thermal ALD of Ni on Ni(111) from NiCl2, then CH3OH (doses: 10 Pa for 2 s then 100 Pa for 10 s, with 5 s purges) was studied in a mean-field microkinetic model on optB88-vdW//rev-vdW-DF2 (worse than guessing on published processes) (remark: this model missed its lab check; growth may be false or begin too cold, as the functionals may put it too far downhill; no growth of Ni, with solid NiCl2 favoured), where its net Ni growth per cycle at 200 °C equals 0.00 atoms/nm².